Simulation summary

We ran PBEsol on the band of the Si-O stretch of OH bonded to Si (the lower in wavenumber of 2 such; one mode per cell) at the reacting site before the step O-H* + O-Si(nPr)Cl2* → (O)2Si(nPr)Cl* + HCl (earlier: Si(nPr)Cl3 binds at O-H and loses Cl as HCl) on amorphous SiO2 with 4.1 OH per nm² (1.5 nm² cell) (remark: not checked against measurements; one small patch, and a learned potential made the glass) and found that its IR band intensity per simulation cell (electric field along the surface normal) is 7.9 km/mol.

We ran r2SCAN+rVV10+SOC on As_Se point defect in suspended monolayer 1T-HfSe2 (remark: such values missed their lab check) and found that its (+1/−1) charge transition level above the VBM is -0.19 eV, its (+1/−1) charge transition level below the CBM is 0.98 eV and its CTL (+1/-1) w.r.t. vacuum is -5.91 eV.

When the complex formed by yttrium at the zirconium position and an interstitial hydrogen atom (Y_Zr–H_i) in zircon-type ZrSiO4 (charge 0, C1 symmetry, local vibrational mode: the 2nd highest of 4, a bend or wag of H across its bond to O) is calculated with r2SCAN (remark: the structure may be metastable in r2SCAN), the fraction of the mode's kinetic energy localized on the defect's H atom is 0.90, the modal KE fraction (O neighbour, 0.99 Å from defect H) is 0.05, the squared amplitude of the normalized mass-weighted eigenvector on a Si atom close to the defect is 0.02 and the inclination to the c axis of the motion of the hydrogen atom in the defect is 64 degrees.

We ran r2SCAN+rVV10//rev-vdW-DF2 on cyclo-C(CHCO)CHCHCHCH_ads at the Rh(100) surface (remark: the same calculation in rev-vdW-DF2 missed its lab check) and found that its formation energy E_f with respect to gaseous H2O, CH4 and H2 is 6.37 eV.

We ran LAK on r2SCAN geometries on an O atom (bonded to 2 In, 1 Ga and 1 Zn; 3.30 Å from the defect) at an O vacancy holding two H (charge +2; as one H on metal and a hydroxyl; the missing O was bonded to 1 In and 2 Ga; nearest metals Ga at 1.9 Å, Ga at 2.2 Å, In at 2.8 Å, In at 3.4 Å and In at 3.5 Å) in amorphous phase of In-Ga-Zn-O with 3:1:1 cation stoichiometry (remark: such values missed their lab check; a learned potential made the glass) and found that its ¹⁷O quadrupole coupling C_Q (eQV_zz/h) is -2.03 MHz.

When an O atom (neighbours In at 2.16 Å (which has 5 O), In at 2.17 Å (6 O), In at 2.28 Å (4 O), In at 2.59 Å (5 O); 3.4 Å from the defect) at an O vacancy (charge 0; the missing O was bonded to 2 In and 2 Ga; nearest metals In at 2.1 Å, In at 2.1 Å, Ga at 2.1 Å, Ga at 2.4 Å and In at 3.5 Å) in amorphous phase of In-Ga-Zn-O with 3:2:1 cation stoichiometry (broadening of 1 eV, energy axis shifted so the ZnO peak matches experiment) is calculated with r2SCAN with half a core hole (remark: such values missed their lab check; a learned potential made the glass), the rising-edge energy at 0.25 Mb in the O K-edge absorption spectrum is 529.92 eV, the centre of gravity of the oxygen K-edge X-ray absorption spectrum over 528–548 eV is 537.75 eV, the O K-edge XAS peak position (1st of 4 peaks) is 532.8 eV, the O K-edge absorption peak energy (2nd of 4 peaks) is 535.1 eV, the O K-edge XAS peak energy E_peak (3rd of 4) is 537.3 eV and the energy position of peak 4 of 4 in the O K-edge X-ray absorption near-edge structure is 543.2 eV.

When the reaction Ni(CH2CHCH2)(Cp)* → Ni(Cp)* + CH2CHCH2* on Si-terminated NiSi2(111) precovered with 2.6 N(CH3)2 per nm² (supercell area of 1.15 nm²) is calculated with rev-vdW-DF2, the d(Ni–C) at the transition state for the bond being cleaved is 3.07 Å, the ν_imag of the transition state (magnitude, slab frozen) is 67 cm⁻¹, the net Bader charge on the adsorbate in the activated complex is -0.85 e and the zero-point energy correction to the forward activation energy is -0.04 eV.

We ran PBEsol on Mo on Ta's site next to a vacancy of Ta in θ-TaN (P-6m2) (in the lowest form on its migration path) (remark: not checked against measurements) and found that its local moment of the impurity atom is 0.0 μB and its defect-induced change in total magnetic moment is 0.0 μB.

When a C atom (bonded to H and 2 O) of intact adsorbed HCOOH on F/a-HfO2 at 6.7 F atoms nm⁻² (at a coverage of 0.84/nm²) is calculated with HSE06 ΔSCF on r2SCAN+rVV10 geometries (remark: not checked against measurements; one small patch, and a learned potential made the glass; the surface is metastable, as it has a lower form; at best metastable, as a reacted form is lower; a bond of the surface opens; less sure, as electrons probably drifted into a level that the hole pulls down), the C 1s core-level shift relative to C bonded to H and 2 O in gas-phase HCOOH is -0.47 eV.

We ran HSE06 on Mo on Al's site near the interface of amorphous Al2O3 on amorphous InGaZnO4 (0.6 Å into the amorphous Al2O3 from interface 2, at a site bonded to 4 O) (remark: one site in one model) and found that its total spin moment in charge state +3 is 0.00 μB, its d_min of the Mo atom (bond to O, q = +3) is 1.750 Å and its net atomic charge on the Mo atom from IAO population analysis, charge state +3 is 1.94 e.

We ran r2SCAN+rVV10 on rescaled r2SCAN geometries on C trapped at a vacancy of B in TaB2 (P6/mmm, #191) (C coordination: 3 B, vacancy E_f included, C ref.: CH4 with H2 evolved, B ref.: pure element) (remark: not checked against measurements; the real crystal is probably full of vacancies, unlike this ideal one) and found that its E_sol (no ZPE) is 4.03 eV and its heat of solution with the ZPE correction calculated in r2SCAN is 3.46 eV.

We ran ωB97X-D3(BJ) on the SiH2I2 + CH3CH(CH3)OH → SiHI2OCH(CH3)2 + H2 protolysis transition state in the gas phase (on the singlet potential energy surface) and found that its length of the forming H–H bond is 1.13 Å and its H-H Mayer bond order (forming bond) is 0.36.